Calculated properties

wurtzite AlN in P6_3mc, no. 186 (density: 18, kelvin: 300, masses: electron 0.31 hole 1.78) was studied in py-sc-fermi, where its log10 of the free electrons per cm³ at 300 K equals 13.3.